Simulation summary

With DFT-r2SCAN, we obtain for HfTiZr2O8 (I-42m, no. 121) (uniaxial strain ε = -1.5% along [001]) a ΔE vs. the undeformed cell of 2.533 meV per atom and an axial stress under uniaxial loading (tensile positive) of -4.691 GPa.

With DFT-PBE, we obtain for LaYO3 (P3m1) (-1.5% biaxial strain in the (10-10) plane, other dimensions held) a ΔE vs. the undeformed cell of 5.888 meV per atom and an average in-plane stress (tensile positive) of -4.064 GPa.

Calculations on zinc-blende SiGe (F-43m) (+1.5% biaxial strain in the (001) plane) with DFT (LDA) yield a ΔE vs. the undeformed cell of 4.397 meV per atom and an average in-plane stress (tensile positive) of 2.224 GPa.

Calculations on BaPbZr2O6 (Amm2, no. 38) ((100) in-plane biaxial strain of -2%) with PET-OMAD-S+D3(BJ) (machine-learned potential) yield a ΔE vs. the undeformed cell of 12.36 meV per atom and an average in-plane stress (tensile positive) of -7.283 GPa.

With rigid-ion Morse (force field), we obtain for BaSrTi2O6 (R3m, no. 160) ((0001) in-plane biaxial strain of -3%) (remark: doubtful) a ΔE vs. the undeformed cell of 28.55 meV per atom and an average in-plane stress (tensile positive) of -12.95 GPa.

With CHGNet 0.3.0 (machine-learned potential), we obtain for Ba2ZrVS6 (P-3m1) (+1.5% biaxial strain in the (11-20) plane, other dimensions held) a ΔE vs. the undeformed cell of 2.084 meV per atom and an average in-plane stress (tensile positive) of 0.829 GPa.

Calculations on PbSi2Ge3 (C222, no. 21) ((010) in-plane biaxial strain of -3%) with PET-OMAD-S (machine-learned potential) yield a ΔE vs. the undeformed cell of 12.69 meV per atom and an average in-plane stress (tensile positive) of -2.932 GPa.

With DFT-PBE, we obtain for BaSb2O6 (P-31m, no. 162) ((0001) in-plane biaxial strain of +2.4%) a ΔE vs. the undeformed cell of 13.63 meV per atom and an average in-plane stress (tensile positive) of 5.454 GPa.